tetragonal Sn₃Ge (#115), -0.8% equibiaxial strain in (001) | PET-OMAD-S (machine-learned potential) | energy relative to the unstrained structure: 0.776 meV atom⁻¹ | mean in-plane stress (negative in compression): -0.469 GPa
monoclinic TaSbO₅ (#10), +1.6% equibiaxial strain in (001) | r²SCAN (remark: doubtful: it includes the strain energy of another functional's geometry) | energy relative to the unstrained structure: 17.23 meV atom⁻¹
monoclinic PbGa₂O₄ (#9), -1.5% equibiaxial strain in (001) | PBE | energy relative to the unstrained structure: 3.134 meV atom⁻¹ | mean in-plane stress (negative in compression): -1.927 GPa
rhombohedral TaTiSi₂ (#166), -3% equibiaxial strain in (0001) | PET-OMat-S (machine-learned potential) | energy relative to the unstrained structure: 8.546 meV atom⁻¹ | mean in-plane stress (negative in compression): -2.992 GPa
monoclinic Pt₃PdGeSi₃ (#6), +2% [100] uniaxial strain, lateral dimensions fixed | SevenNet-l3i5 (machine-learned potential) | energy relative to the unstrained structure: 3.698 meV atom⁻¹ | σ_uniaxial (tensile > 0): 3.639 GPa
hexagonal diamond Si (P63/mmc), +4.5% biaxial strain in the (0001) plane | MACE-MPA-0 (machine-learned potential) | energy relative to the unstrained structure: 49.33 meV atom⁻¹ | mean in-plane stress (negative in compression): 7.917 GPa
monoclinic In₄S₃Te₃ (#8), -1% equibiaxial strain in (100) | PBE+D3(BJ) | energy relative to the unstrained structure: 1.760 meV atom⁻¹ | mean in-plane stress (negative in compression): -0.864 GPa
trigonal Al₂Cu (#164), +1% equibiaxial strain in (0001) | EAM (force field) | energy relative to the unstrained structure: 2.149 meV atom⁻¹ | mean in-plane stress (negative in compression): 2.408 GPa